Task: estimate the TASK result for Zn on Si's site near the interface of amorphous SiO2 on amorphous InGaZnO4 (model 2) (1.9 Å into the amorphous SiO2 from interface 2, at a site bonded to 4 O) (remark: one site in one model; includes a wider rearrangement of the stack; involves a charge at which the stack's own anions bond to each other; not converged with the cell's size; the same calculation in HSE06 missed its lab check).
Answer: effective correlation energy U (charge -1) 0.14 eV

Q: What does DD-PBE0 on HSE06 geometries give for N at the O position neighboring Zn at the Al position (N_{O}–Zn_{Al}) in sapphire (aluminum(III) oxide) (charge -1, spin 1/2, about C1 symmetry, nucleus: O with 3 Al at 1.81 to 1.91 Å and 1 Zn at 2.19 Å, 2.67 Å from the atom with the most spin)?
A: The isotropic ¹⁷O hyperfine coupling a is -10.4 MHz, the axial ¹⁷O hyperfine coupling b (A∥ = a + 2b) is -3.76 MHz, the quadrupole coupling eQVzz/h of ¹⁷O is 2.55 MHz and the net spin on the atom (in its Voronoi cell) is 0.020 electrons.

Task: estimate the DD-r²SCAN result for B at the Ga position neighboring Ca at the Ga position (B_{Ga}–Ca_{Ga}) in wurtzite gallium mononitride (space group P6₃mc) (M_tot = 2 μ_B at q = +1, M_tot = 1 μ_B at q = 0) (remark: the same atoms are lower as another defect; such values missed their lab check).
Answer: vertical emission energy if radiative (electron capture at charge +1) 2.68 eV and vertical photoionization energy (hole release from charge +1) 1.01 eV

Task: estimate the harmonic transition-state theory on rev-vdW-DF2 result for the reaction CH3OH* → CH3* + OH* on Mo(321) precovered with 1.8 acac per nm² (1.67 nm² cell, acac: acetylacetonate) (remark: this method missed its lab check on clean surfaces' barriers; the layer has a lower arrangement that the search missed; the program warned about an electronic state).
Answer: log10 of the forward rate constant in s⁻¹ (200 °C) 5.3, log10 of the forward rate constant in s⁻¹ (300 °C) 6.7, log10 of the forward rate constant in s⁻¹ (400 °C) 7.8 and log10 of the backward rate constant in s⁻¹ (300 °C, per site at unit coverages) -13.3

Q: What does HSE06 ΔSCF on r²SCAN+rVV10 geometries give for a C atom (bonded to H and 2 C, and to Ga of the surface) of intact adsorbed Pt(MeCp)Me3 on bare GaAs(110) (coverage 0.74 per nm²) (remark: its lab check passed, but had no case like this; partly dissociated, with a bond stretched by over 18%)?
A: The core-level C 1s binding energy (from the vacuum level of the adsorbate-free surface, calibrated to one measured line) is 288.97 eV.

Q: What does CCSD(T)//ωB97X-D3(BJ) give for the gas-phase dissociative ionization e⁻ + TaCl4(SMe) → TaCl4 + SMe⁺ (rearranged) + 2 e⁻ (remark: not checked against measurements)?
A: The thermochemical threshold energy at 0 K is 10.67 eV.

Q: What does r²SCAN on HSE06 geometries give for Sc at the Al position neighboring an Al vacancy defect (Sc_{Al}–Vac_{Al}) in wurtzite aluminium nitride (charge -2, spin 1/2, about C1 symmetry, nucleus: Al with 4 N at 1.87 to 1.90 Å, 1.87 Å from the atom with the most spin, the higher in isotropic coupling's size of 2 such)?
A: The quadrupole coupling eQVzz/h of ²⁷Al is 3.70 MHz and the net spin on the atom (in its Voronoi cell) is -0.001 electrons.

Task: estimate the HSE06 on r²SCAN geometries result for an O atom (of a hydroxyl; neighbours Ga at 1.86 Å (which has 4 O), Zn at 1.97 Å (4 O); H at 0.986 Å; 0.99 Å from the defect) at interstitial H (charge +1; as a hydroxyl; nearest metals Ga at 2.4 Å, Zn at 2.4 Å, Ga at 2.7 Å, Ga at 2.7 Å and Zn at 2.9 Å) in amorphous GaZnO_x (Ga/Zn = 1/1) (remark: such values missed their lab check; a learned potential made the glass; includes a lasting rearrangement of the glass).
Answer: quadrupole coupling C_Q of ¹⁷O 7.37 MHz and field-gradient asymmetry η 0.54

Q: What does r²SCAN ΔSCF on HSE06 geometries give for a Si atom (bonded to 2 O at 1.62 Å and 2 Si at 2.32 to 2.35 Å; bonded to the added O; 1.0 Å into the Si from the interface) at interstitial O (charge 0; 0.3 Å into the Si from the interface) in a stack of (110)Si/SiO₂ structure (remark: atoms' shifts narrowly missed their lab check; one small model of the interface; the frozen core made Si's shifts 12% too large in test molecules)?
A: The core-level Si 2p binding-energy shift (relative to the mean line inside the Si without the defect) is 1.41 eV.

Task: estimate the ωB97M-V/SMD//B3LYP-D4 result for the aqueous cleavage of the Si-N bond of Si(NHSiH3)2(NH2)-NHSiH3 (a cluster model of silicon nitride) by HF with H3PO4 (3 further explicit waters, etchant at 1 mol/L, its parts already together, associative path) (remark: this method missed its lab check).
Answer: Gibbs energy of the product complex relative to the separated reactants (25 °C) -87.5 kJ/mol

Task: estimate the r²SCAN+rVV10 result for the band of the Mo-O stretch of OH bonded to Mo (mixed with the torsion of OH bonded to Mo; 2 modes per cell) at the reacting site after the step O-MoOCl3* + H2O → O-MoOCl2(OH)* + HCl (earlier: MoOCl4 binds at O-H and loses Cl as HCl) on Q³ α-cristobalite SiO₂(101) surface (4.9 SiOH nm⁻²) (1.6 nm² per periodic cell) (remark: not checked against measurements; the product may have lower forms; less sure, as it couples to atoms that were held).
Answer: infrared intensity (per cell, field normal to the surface) 11 km/mol

Task: estimate the ωB97X-D3(BJ) result for the gas-phase ligand exchange MoO2Br2 + In(CH3)3 → MoO2(CH3)Br + In(CH3)2Br.
Answer: Mo-Br distance (reacting bond in the first reactant) 2.38 Å, Mo-Br Mayer bond order (reacting bond in the first reactant) 1.03, Hirshfeld charge on the Mo in the first reactant 0.83 e, In-C distance (reacting bond in the second reactant) 2.15 Å, In-C Mayer bond order (reacting bond in the second reactant) 1.03 and Hirshfeld charge on the In in the second reactant 0.60 e